DFT results

crystal & system & functional & remark & result \\
\hline
amorphous SiO2 with 4.1 OH per nm² & reaction O-H* + MoOCl4 → O-MoOCl3* + HCl at a full inhibitor layer of butylphosphonic acid (bound by BuPO3H2 + OH* → PC4H10O3* + H2O; 3.4 per nm²), less one molecule per cell,, 1.45 nm² cell & rev-vdW-DF2//r²SCAN+rVV10 & not checked against measurements; one patch of a glass that a learned potential made; the slab has a lower form & apparent barrier (transition state vs. separated reactants) 0.96 eV; reaction barrier from the adsorbed state 2.18 eV; change in transition-state energy on inhibition, inhibited minus uninhibited, most favourable site on each surface 1.24 eV; reaction energy before product desorption, relative to the separated reactants 0.10 eV; reaction energy from the separated reactants to the separated products 0.22 eV \\
Si(110) slab with one H adsorbed on each Si atom of the top layer & reaction Si2H6 → SiH2(SiH3)* + H* (opening one of the surface's Si-Si bonds), 1.25 nm² cell & ωB97M-V//r²SCAN+rVV10 & r2SCAN+rVV10 missed its lab check on barriers & reaction barrier from the adsorbed state 2.90 eV; apparent barrier (transition state vs. separated reactants) 2.60 eV \\